DFT results

- the reaction Zn(C2H5)(hfac)* → Zn(hfac)* + C2H5* on Ru(0001), hfac: hexafluoroacetylacetonate: RPBE//rev-vdW-DF2 (remark: no saddle, as the path falls straight to the products) barrier along the proposed path, relative to the adsorbed reactant 0.54 eV, top of the proposed energy profile, with the gas-phase reactant as the zero of energy 0.41 eV
- surface reaction O3_ads → O2_ads + O_ads on single-crystal Ir(211): rev-vdW-DF2 (remark: this method missed its lab check; a stray imaginary mode, so a lower structure may lie near; it probably has a faster way to split; no saddle, as the path falls straight to the products) barrier along the proposed path, relative to the adsorbed reactant 0.00 eV
- decomposition of surface-bound SiIOH to surface-bound OH and SiI on silicon-terminated tetragonal MoSi2(112): RPBE//rev-vdW-DF2 (remark: no saddle, as the path falls straight to the products; further bonds break past the saddle) barrier along the proposed path, relative to the adsorbed reactant 0.12 eV
- AlClI2* ⟶ AlClI* + I* at the Al-terminated (110) facet of γ-phase TiAl: r²SCAN+rVV10//rev-vdW-DF2 (remark: the same calculation in rev-vdW-DF2 missed its lab check; no saddle was found on the path; the slab's lower magnetic state isn't used) barrier along the proposed path, relative to the adsorbed reactant 0.05 eV, top of the proposed energy profile, with the gas-phase reactant as the zero of energy -2.30 eV
- reaction AlH2(Me-amd)* → AlH(Me-amd)* + H* on Rh(111), Me-amd: N,N'-dimethylacetamidinate: rev-vdW-DF2 (remark: this method missed its lab check; a bond is so stretched that an adsorbate may be little more than its pieces; the path may not begin at the reactant's pose; no saddle was found on the path) barrier along the proposed path, relative to the adsorbed reactant 0.00 eV
- the reaction SiHOC(CH3)(CHC(CH3)(O))* → acac* + SiH* on Mo(321), acac: acetylacetonate: rev-vdW-DF2 (remark: this method missed its lab check; no saddle, as the path falls straight to the products; the top lies below the separated reactants or products) barrier along the proposed path, relative to the adsorbed reactant -0.04 eV
- reaction Al(C2H5)(Cp)* → Al(Cp)* + C2H5* on Al/Ir-terminated IrAl(110): RPBE//rev-vdW-DF2 (remark: no saddle, as the path falls straight to the products) barrier along the proposed path, relative to the adsorbed reactant 0.93 eV